{"compound": "amorphous SiO2 after drying, with 1.4 free OH/nm² and exposed, strained Si centers", "system": "C atom (bonded to 2 O and C) of intact adsorbed EtCOOH, coverage 0.69 per nm²", "method": "r²SCAN ΔSCF on r²SCAN+rVV10 geometries", "remark": "not checked against measurements; one small patch, and a learned potential made the glass; the surface is metastable, as it has a lower form; at best metastable, as a reacted form is lower; less sure, as electrons probably drifted into a level that the hole pulls down", "core-level C 1s binding-energy shift (relative to C bonded to 2 O and C in gaseous EtCOOH) [eV]": 0.87, "final-state (screening) part of the C 1s shift (relative to C bonded to 2 O and C in gaseous EtCOOH) [eV]": -1.32}